Simulation summary

| Crystal | Symmetry | Method | Remark | Bulk modulus [GPa] | experimental value |
|---|---|---|---|---|---|
| hexagonal HfAu₅ intermetallic | P-62m | GGA-PBEsol | - | 174 | - |
| tetragonal CuAgHgGeS₄ | I-4 | GGA-PBEsol | - | 73 | - |
| monoclinic strontium ruthenium cadmium hydride SrRuCdH₆ | Cm | GGA-PBEsol | doubtful: it relaxed to a cell whose proportions differ from the given one's by over 8% | 41 | - |
| rhombohedral Ni₂Ag₃ intermetallic | R-3m | GGA-PBEsol | - | 151 | - |
| tetragonal Ir₃Ga intermetallic | I4/mcm | GGA-PBEsol | - | 308 | - |
| rhombohedral copper tin antimonide CuSn₂Sb | R3m | PET-OMAD-S (machine-learned potential) | - | 61 | - |
| orthorhombic NbMo₅PtCu intermetallic | Pmm2 | PET-MAD-S 1.6 (machine-learned potential) | - | 202 | - |
| orthorhombic InGaSSe | Pmn2₁ | GGA-PBEsol | - | 32 | - |
| orthorhombic TiSiO₄ | Pmc2₁ | MACE-MPA-0+D3(BJ) (machine-learned potential) | - | 25 | - |
| chalcopyrite CuGaS₂ | - | GGA-PBEsol | - | 87 | bulk modulus = 96 GPa (chalcopyrite) |
| orthorhombic RuCoAl intermetallic | Cmcm | HSE | - | 179 | - |
| Y2Cu3Zn | Cm | GGA-PBEsol | - | 90 | - |
| trigonal iron aluminum silicide Fe₂AlSi₂ | P-3m1 | MACE-MPA-0 (machine-learned potential) | - | 180 | - |
| CdSnBr6 | R-3 | HSE | - | 20 | - |
| tetragonal BeLi₂SiTe₄ | I-4 | GGA-PBEsol | - | 33 | - |
| ZrRuFePb | F-43m | SevenNet-0 (machine-learned potential) | - | 157 | - |
| WCo3In2 | P4/mmm | PET-OMat-S (machine-learned potential) | - | 145 | - |
| tetragonal ZnAg₅ intermetallic | P4/mmm | DFT-LDA | - | 136 | - |
| CaScLi2Ga2 | P-3m1 | MACE-MPA-0 (machine-learned potential) | - | 36 | - |
| tetragonal Li₅PSe | P4/mmm | MACE-MPA-0 (machine-learned potential) | - | 42 | - |
| monoclinic barium calcium oxide BaCa₄O₅ | C2/m | rigid-ion Morse (force field) | - | 97 | - |
| NiCu7 | Fm-3m | PET-OMat-S (machine-learned potential) | - | 152 | - |
| SnGe3SeTe3 | R3m | PET-OMAD-S (machine-learned potential) | - | 38 | - |
| BaCuSn3 | I4mm | AM05 | - | 54 | - |
| MgHgSe2 | C2/m | GGA-PBEsol | - | 27 | - |
| orthorhombic PdNi₂AgSn₂ intermetallic | Cmmm | GGA-PBEsol | - | 125 | - |
| cubic NbWMo₂ intermetallic | F-43m | PET-OMAD-S (machine-learned potential) | - | 242 | - |
| monoclinic Au₂GeSe₃ | Cc | MACE-MPA-0 (machine-learned potential) | - | 22 | - |
| monoclinic WMo₂STe₃Se₂ | Cm | rVV10 | - | 42 | - |
| orthorhombic Mg₃HgSSe₃ | Amm2 | DFT-LDA | - | 56 | - |
| Ge5HfN8 | R-3m | PET-MAD-S 1.6 (machine-learned potential) | - | 227 | - |
| W2GaC | P63/mmc | HSE | - | 232 | - |